With r2SCAN+rVV10, we obtain for the fcc Ag(111)/cubic YN(100) interface (remark: this method failed a lab check: work of separation) a work of interfacial separation of 1.15 J m⁻².

Calculations on the Ir₂Si/3C-SiC(110) metal-semiconductor junction with r2SCAN with HSE06 band edges (remark: this method failed its lab check) yield a φBn of 0.85 eV and a φBp of 1.37 eV.

With r2SCAN+rVV10 with HSE06 band edges, we obtain for tetragonal CdZnTe₂(100) [zincblende (110)] on a tetragonal Cu₂HgGeS₄(110) substrate a hole barrier from CdZnTe₂ into Cu₂HgGeS₄ of 0.24 eV and an electron barrier from Cu₂HgGeS₄ into CdZnTe₂ of 0.69 eV.

Calculations on largely disordered MgRu on amorphous HfO2 with 7 O/nm² between them with r2SCAN (remark: a learned potential made the glass; this method failed its lab check) yield an effective workfunction Φ_eff of 3.887 eV.

Calculations on monoclinic InGa₃N₄(010) [wurtzite (11-20)] on an orthorhombic Na₃AgO₂(001) substrate with r2SCAN+rVV10 with HSE06 band edges yield a hole barrier from InGa₃N₄ into Na₃AgO₂ of -0.14 eV and an electron barrier from Na₃AgO₂ into InGa₃N₄ of -0.24 eV.

With r2SCAN+rVV10 with HSE06 band edges, we obtain for P42/nmc ZrO2(100) on F-43m InSb(110) a hole barrier from ZrO₂ into InSb of -3.53 eV and an electron barrier from InSb into ZrO₂ of 2.08 eV.

With r2SCAN+rVV10, we obtain for the cubic CaSe(100)/tetragonal CuInSe₂(110) interface a work of interfacial separation of 0.34 J m⁻², a shortest film–substrate distance of 2.77 angstrom and a potential step due to the interface dipole of -0.89 eV.

Calculations on C2/c LuNbO4(110) on Cmce LaOS(110) with r2SCAN+rVV10 with HSE06 band edges yield a hole barrier from LuNbO₄ into LaOS of -2.44 eV and an electron barrier from LaOS into LuNbO₄ of 0.25 eV.